Computed values

When tetragonal Fe₅Ga₂Si in I4/mmm, tetragonal is calculated with r²SCAN, the net spin moment is 1.20 Bohr magnetons per atom.
When NdGaO3 in Pm-3m is calculated with r²SCAN, the net spin moment is 0.60 Bohr magnetons per atom.
We ran PBEsol on tetragonal MnRh₅Au₂ in I4/mmm, tetragonal (remark: not the ground state) and found that its net spin moment is 0.29 Bohr magnetons per atom.
When NaRuO3 in P21/m is calculated with PBEsol, the net spin moment is 0.20 Bohr magnetons per atom.
When NpNi2 in R-3m is calculated with r²SCAN, the net spin moment is 0.00 Bohr magnetons per atom. When NpNi2 (Laves phase, Fd-3m) is measured, the saturation moment per atom is 0.367 μB (polycrystal, 5 K, extrapolated to saturation).
When orthorhombic PtFeNi₄ in Pmmm, orthorhombic is calculated with PBEsol, the net spin moment is 0.92 Bohr magnetons per atom.
We ran HSE06 on Co3PtAl4 in Pmmm (on the lattice of Ru3PtAl4) and found that its net spin moment is 0.45 Bohr magnetons per atom.
When tetragonal dicalcium manganate in I4/mmm, tetragonal (constrained to the Ca₂TaO₄ lattice) is calculated with HSE06, the net spin moment is 0.43 Bohr magnetons per atom.
We ran HSE06 on tetragonal Co₂Ag₃Al₃ in P4/mmm, tetragonal (P = 5 GPa) and found that its net spin moment is 0.34 Bohr magnetons per atom.
We ran PBEsol on rhombohedral Y₂ScFe₉ in R-3m, rhombohedral and found that its net spin moment is 1.15 Bohr magnetons per atom.
We ran SCAN+rVV10 on orthorhombic Co₄Pd₃Ni in Immm, orthorhombic and found that its net spin moment is 1.17 Bohr magnetons per atom.
When Co2Se in Cmcm (on the lattice of Co2Te) is calculated with rev-vdW-DF2, the net spin moment is 0.70 Bohr magnetons per atom.